Computed values

According to HSE03, KLaSn2O6 (P4/mmm) (+2% biaxial strain in the (110) plane) has a computed band gap of 2.04 eV.
According to GGA-PBE, tetragonal Li<sub>4</sub>AgCl<sub>5</sub> (#139) has a computed band gap of 1.83 eV.
According to PBE0@PBE, hexagonal ordered In<sub>0.5</sub>Ga<sub>0.5</sub>S (#186) (on the lattice of InGaSe2) has a computed band gap of 1.86 eV.
At the HSE03 level, trigonal InBN<sub>2</sub> (#156) shows a computed band gap of 1.60 eV.